compound	space group	case	functional	remark	result
one Ta_Ti substitutional defect at 4.2 Å depth under the TiN(100) surface	-	-	rev-vdW-DF2	run without spin, though it may be magnetic	perpendicular height of tantalum measured from the outermost atoms of the clean surface -4.23 Å; distance of Ta from the ideal lattice position 0.01 Å; shortest Ta–N distance 2.13 Å; shortest Ta–Ti distance 2.95 Å; Bader charge of the tantalum atom 1.96 e; greatest distance moved by a host atom 0.05 Å
clean anatase TiO2(101)	-	C atom (bonded to O and Co; one of 2 alike) of intact adsorbed CoCp(CO)2, coverage 0.86 × 10¹⁴ cm⁻²	PBEsol ΔSCF on r2SCAN+rVV10 geometries	its lab check passed, but had no case like this; less sure, as electrons probably drifted into a level that the hole pulls down	C 1s binding energy (referenced to the vacuum level of the adsorbate-free surface, calibrated to one measured line) 292.68 eV
MoOCl3 on the (110) surface of molybdenum precovered with 3.6 C2H5 species per nm²	-	supercell area of 1.12 nm²	RPBE//rev-vdW-DF2	the same calculation in rev-vdW-DF2 missed its lab check on clean surfaces; it may split as it lands	energy of adsorption (negative = exothermic) -2.04 eV
free-standing (100)-cut slab of CaF₂-type CeO2 (Fm-3m) containing 6 cation planes	-	O → NH substitution, 1 per 29 Å² on each side	r2SCAN+rVV10	not checked against measurements	⟨q_Bader⟩ of cations in cation layer 1 (surface layer = 1, average of both faces) 2.28 e; ⟨q_Bader⟩ of cations in cation layer 2 (surface layer = 1, average of both faces) 2.38 e; ⟨q_Bader⟩ of cations in cation layer 3 (surface layer = 1, average of both faces) 2.38 e
Si at the Σ3 symmetric tilt GB (coherent twin, plane (112), axis [1-10]) in bcc W	-	replacing W, 8.13 solute atoms per nm²	r2SCAN + Landauer transport	this method missed its lab check on pure metals' clean boundaries; the solute changed the boundary's structure; may not be converged	solute-induced increase in specific grain boundary resistance 1.05 fΩ m²; resistance-area product 2.04 fΩ m²; mean reflection coefficient for electrons 63.1 %; area-normalized Landauer conductance 0.3090 ×10¹⁵ S/m²
the gas-phase ligand exchange NbHCl4 + AlH3 → NbH2Cl3 + AlH2Cl	-	-	ωB97M-V//ωB97X-D3(BJ)	not checked against measurements	molar reaction enthalpy ΔrH at T = 298 K -40.4 kJ mol⁻¹; reaction Gibbs free energy (T = 100 °C, p = 1 bar) -51.4 kJ mol⁻¹; reaction Gibbs free energy (T = 200 °C, p = 1 bar) -54.2 kJ mol⁻¹; reaction Gibbs free energy (T = 300 °C, p = 1 bar) -57.0 kJ mol⁻¹; reaction Gibbs free energy (T = 400 °C, p = 1 bar) -59.8 kJ mol⁻¹
cuprite cuprous oxide	-	migration of the Pd interstitial, path: the lowest for long-range travel, charge 0	r2SCAN	a rival form or path lies close; not checked against measurements	Em(ΔV/V0 = -1.5%, hydrostatic strain) 0.322 eV; Em(ΔV/V0 = +1.5%, hydrostatic strain) 0.343 eV; activation energy for migration in the most favorable orientation, (001) biaxial strain of -2% 0.257 eV; activation energy for migration in the most favorable orientation, (001) biaxial strain of +2% 0.209 eV; activation energy for migration in the most favorable orientation, uniaxially stressed along [110] to -1% strain 0.313 eV; activation energy for migration in the most favorable orientation, uniaxially stressed along [110] to +1% strain 0.291 eV
a-Ga2O3	-	O atom (bonded to 3 Ga; 3.53 Å from the defect) (the lower in coupling of 2 such) at interstitial H (charge -1; as a hydroxyl; nearest metals Ga at 2.4 Å, Ga at 2.4 Å, Ga at 2.5 Å, Ga at 3.0 Å and Ga at 3.2 Å)	HSE06 on r2SCAN geometries	such values missed their lab check; a learned potential made the glass; metals trap two of the electrons	C_Q(¹⁷O) 5.60 MHz
Ta(NMe2)5 adsorbed on amorphous HfO2 with 6.7 F per nm²	-	associative (non-dissociative) adsorption at 0.84 nm⁻²	r2SCAN+rVV10	one small patch, and a learned potential made the glass; the surface is metastable, as it has a lower form; a bond of the surface opens	surface deformation energy 1.72 eV; adsorbate distortion energy 1.78 eV; interaction energy between the deformed adsorbate and the deformed surface -5.32 eV; change in nonlocal dispersion energy on adsorption -1.05 eV
alpha-quartz GeO2	P3121	Al on Ge's site next to F on O's site, in its lowest form at each charge	r2SCAN	not checked against measurements	V_rel (q = 0) 3.9 Å3; strain derivative of the formation energy in charge state 0 under tensile biaxial strain in the (001) plane -16 meV/%; lowest slope of formation energy vs. tensile strain among defect orientations, uniaxial stress along [100], charge 0 -19 meV/%; rate of change of the formation energy with uniaxial-stress tensile strain along [100], q = 0, highest value over orientations 4 meV/%
Hf replacing Ga near the interface of an amorphous HfO2 layer on amorphous InGaZnO4	-	1.1 Å into the amorphous InGaZnO4 from interface 1, at a site bonded to 5 O, Fermi level at the VBM of amorphous InGaZnO4, against hcp Hf and α-Ga	r2SCAN	one site in one model; not checked against measurements	formation energy (q = +1) -6.47 eV
α-cristobalite SiO2(101) with 4.9 single silanols per nm²	-	band of the O-H stretch of OH bonded to Si (one mode per cell) at the reacting site after the step In-O-H* + HfCl4 → In-O-HfCl3* + HCl (earlier: InMe3 binds at O-H and loses Me as CH4, then H2O replaces the grafted group's Me with OH, releasing CH4 (twice)), 1.6 nm² cell	PBEsol	another conformer than in r2SCAN+rVV10; the product may have lower forms	average bond length for the stretching mode 0.974 Å
cubic boron arsenide	F-43m	Fe_B defect, ground-state structure at each charge state q	DD-r2SCAN	the spin is unsure; not checked against measurements	one third of the trace of the isotropic elastic dipole tensor, Tr(P)/3, in the 0 charge state (positive if the defect expands the lattice) 14.1 eV
otherwise H-covered 4H-SiC(0001) with bilayer steps	-	reaction H(g) + NH2* → NH* + H2(g) (abstraction by a radical) at a surface C atom at a step's edge, a neighbouring C bears H, 2.62 nm² cell	rev-vdW-DF2//r2SCAN+rVV10	not checked against measurements	pre-reaction adsorption energy, negative when bound -0.18 eV; ΔE_rxn from the separated reactants to the adsorbed products, prior to desorption -0.81 eV; desorption energy of the gaseous product 0.07 eV
Gd-doped wurtzite GaN with Gd on 33.3% of cation sites	-	Ga32Gd16N48 SQS (one configuration), (0001) film strained biaxially by 0%, homogeneous +P to -P or reverse switching through the layered hexagonal structure	LDA	not checked against measurements	ferroelectric switching energy barrier 349.4 meV per formula unit; energy difference between the reversed and initial states at fixed dopant positions 0.8 meV per formula unit
alpha-alumina	-	vanadium replacing Al, charge -1, spin 3/2, about C3 symmetry, nucleus: Al with 6 O at 1.88 to 1.96 Å, 2.63 Å from the atom with the most spin	HSE06	the isotropic part lacks core polarization	principal ²⁷Al hyperfine coupling of smallest magnitude -0.01 MHz; intermediate-magnitude principal component of A(²⁷Al) -2.97 MHz; largest-magnitude principal value of the ²⁷Al hyperfine tensor -2.97 MHz
m-zirconia	-	C_O–N_O, charge 0, spin 1/2, on the O site with 4 Zr at a mean 2.21 Å and the O site with 3 Zr at a mean 2.09 Å, about C1 symmetry, nucleus: Zr with 6 O at 2.08 to 2.21 Å and 1 C at 2.46 Å, 3.04 Å from the atom with the most spin	r2SCAN on HSE06 geometries	this charge is never the stable one; the isotropic part lacks core polarization; in a test radical the isotropic part was over 25% off the all-electron value	⁹¹Zr dipolar hyperfine term T (A∥ = a_iso + 2T) -10.0 MHz
decomposition of surface-bound BH3 to surface-bound BH2 and H on Ru(0001) with 6.9 coadsorbed Cl atoms per nm²	-	supercell area of 1.02 nm²	harmonic transition-state theory on rev-vdW-DF2	this method missed its lab check on clean surfaces' barriers; the saddle has no imaginary mode on a rigid slab; the saddle is mainly another motion than the bond's breaking	log10(k1/s⁻¹), forward step, T = 200 °C 11.6; log10(k1/s⁻¹), forward step, T = 300 °C 11.8; log10(k1/s⁻¹), forward step, T = 400 °C 12.0; log10 of the reverse rate constant in s⁻¹ at 300 °C, per site at unit coverages 8.6
combined attack of H3PO4(aq) and H3O⁺(aq) that cleaves the Si–N bond in silicon nitride modeled as the cluster Si(NHSiH3)F2-NHSiH3	-	associative route in 1 M pre-associated etchant with 3 extra explicit solvent waters	ωB97M-V/C-PCM//B3LYP-D4	this method missed its lab check; the change with temperature is unreliable; ωB97M-V's Si-N barriers are far below those from measured etch rates	log10 of the pseudo-first-order Eyring rate constant per bond in s⁻¹ at 80 °C and 1 mol/L preassociated etchant 3.6; log10 of the pseudo-first-order Eyring rate constant per bond in s⁻¹ at 160 °C and 1 mol/L preassociated etchant 3.5
single-layer WS2	-	etch step O3(g) → O (on 1 S) + O2 (near the surface, with no covalent bond to it) (O3 breaking its O-O bond), 1.39 nm² supercell	RPBE//r2SCAN+rVV10	not checked against measurements; a spin crossing wasn't calculated	forward activation barrier starting from the adsorbed reactant 0.76 eV; apparent activation barrier relative to the separated reactants 0.86 eV; overall energy barrier (largest energy rise from any state to any later state) 0.86 eV
amorphous Ga-Zn oxide (Ga:Zn = 2:1)	-	H on metal at interstitial H (charge -1)	HSE06 on r2SCAN geometries	such values missed their lab check, which had only other elements; a learned potential made the glass; some sites include a lasting rearrangement of the glass; most sites probably have a lower form	⟨abs(C_Q)⟩ of ²H over 13 sites bonded to 1 Ga and 1 Zn 0.069 MHz; average absolute quadrupolar coupling constant C_Q of H-2, 3 sites bonded to 2 Zn 0.067 MHz
TiAl3	I4/mmm	Ru migration by the vacancy mechanism, starting from Ru on Al's site and a vacancy of Al, whose lowest pair has Ru moved to Ti's site	RPBE on r2SCAN geometries	not checked against measurements; an upper bound; activation energies built on it missed their lab check	migration energy in the (001) plane 1.51 eV; upper bound on the migration barrier for three-dimensional diffusion 2.05 eV; highest saddle-point energy for solute jumps, relative to the most stable solute–vacancy pair 1.46 eV
surface step Al(CH3)3(ads) → Al(CH3)2(ads) + CH3(ads) on Al/Rh-terminated RhAl(110) with a preadsorbed F coverage of 11.9 nm⁻²	-	supercell area of 1.01 nm²	optB88-vdW//rev-vdW-DF2	the same calculation in rev-vdW-DF2 missed its lab check on clean surfaces' barriers; the layer has a lower arrangement that the search missed; the saddle has no imaginary mode on a rigid slab; the surface itself rearranges; counts from the reactant's rearranged layer; may include a further rebuilding of the surface; it binds differently on the clean surface; the clean surface's value is doubtful; the top lies below the separated reactants or products	ΔEa,app (covered − clean), with gas-phase reference states -0.46 eV
wurtzite AlN	P63mc	Zn on Al's site next to Zn on Al's site, in its lowest form at each charge	HSE06	the spin is unsure; not checked against measurements	ΔV_rel (q = +1, EF = EV) 8.1 Å3; relaxation volume ΔV_rel of the +1 charge state, Fermi energy at the conduction band edge 15.1 Å3; formation energy shift per percent of tensile biaxial (001) strain, q = +1, at EF = EV -128 meV/%; lowest slope of formation energy vs. tensile strain among defect orientations, uniaxial stress along [100], charge +1, Fermi level at the valence band maximum -73 meV/%; strain coefficient of the formation energy (tension positive) for uniaxial loading along [100] with free lateral relaxation, most positive over orientations, charge +1, Fermi level at EV 9 meV/%
hexacoordinate site on the (100) face of ScF3	-	ligand transfer F* + Si(CH3)4 → CH3* + SiF(CH3)3, which hands CH3 to a top Sc atom (originally bonded to 6 F), 1.62 nm² supercell	transition-state theory on r2SCAN+rVV10	this method missed its lab check on barriers; the products lie above the transition state	log10 of the first-order rate constant in s⁻¹ for reaction of the adsorbed reactant at 150 °C -9.6; log10 of the first-order rate constant in s⁻¹ for reaction of the adsorbed reactant at 250 °C -5.4; log10 of the first-order rate constant in s⁻¹ for reaction of the adsorbed reactant at 350 °C -2.6
amorphous In-Ga-Zn oxide (In:Ga:Zn = 5:1:6)	-	O atom (bonded to 1 In and 3 Zn at 1.98 to 2.11 Å), defect-free, quenched sample 6	HSE06 on r2SCAN geometries	such values missed their lab check; a learned potential made the glass	C_Q(¹⁷O) -3.36 MHz
gaseous Cu(hfac)2	-	name: bis(hexafluoroacetylacetonato)copper	binary-encounter-Bethe (BEB) theory on G0W0 levels//ωB97X-D3(BJ)	not checked against measurements	total cross section for ionization by electron impact at 100 eV 38.1 Å²; total cross section for ionization by electron impact at 200 eV 34.9 Å²; total cross section for ionization by electron impact at 500 eV 23.1 Å²; total cross section for ionization by electron impact at 1000 eV 14.8 Å²
reaction Rh(EtCp)(chd)* → Rh(cyclo[CH2CHCHCHCHCH])(EtCp)* + H* on Rh(100)	-	chd: 1,3-cyclohexadiene	rev-vdW-DF2	this method missed its lab check; a lower path, on which other bonds change too, may exist	barrier height from the adsorbed reactant to the transition state 1.02 eV; Ea,app (from the gas-phase reactant) -0.84 eV
H3PO4-promoted Si–N hydrolysis of the silicon nitride model cluster SiF3-NHSi(OH)3 in water	-	3 extra explicit H2O, [etchant] = 1 M, associative pathway	ωB97M-V/SMD//B3LYP-D4	this method missed its lab check; ωB97M-V's Si-N barriers are far below those from measured etch rates	gas-phase electronic energy term in the Gibbs free energy barrier ΔG‡ at 25 °C 37.0 kJ mol⁻¹; continuum solvation contribution to the Gibbs energy of activation at 25 °C 28.1 kJ mol⁻¹; vibrational zero-point term in the activation Gibbs energy at T = 25 °C -2.5 kJ mol⁻¹; thermal enthalpy correction to ΔG‡ (excluding ZPE) at 25 °C -2.2 kJ mol⁻¹; −TΔS‡ at 25 °C 2.7 kJ mol⁻¹
bare Ir(111) surface	-	ordered monolayer of the amine C12H27N (R-NH2 → RNH2*, R = dodecyl), 4.49 molecules per square nanometre, with 2 in the computational cell	optB88-vdW on rev-vdW-DF2 geometries	not checked against measurements; noisy by about 0.05 eV	work function of the unfunctionalized surface 5.77 eV
clean (110) surface of InSb	-	neutral Sn atom on In's site, 1.80 nm² supercell	r2SCAN+rVV10	-	average length of the bonds to the host lattice formed by tin in the topmost atomic plane 2.85 Å; average tin–host bond length (tin in the second atomic layer) 2.90 Å; average tin–host bond length (tin in the third atomic layer) 2.89 Å; average Sn bond length to host neighbours, 4th atomic layer 2.90 Å; average Sn–host bond length for Sn in the sixth atomic layer 2.90 Å
AlSb	F-43m	interstitial Cu at the Al core of the 30° Shockley partial, Burgers vector 1/6⟨112⟩, line along ⟨110⟩, glide plane (111), core structure: glide set, with its core atoms paired along the line, one defect per 17.5 Å of line	HSE06 on r2SCAN geometries	the same calculation in r2SCAN missed its lab check in Si; includes the potential of a charged line, which depends on the cell	dislocation binding energy of the defect with charge +1, positive if attractive 0.48 eV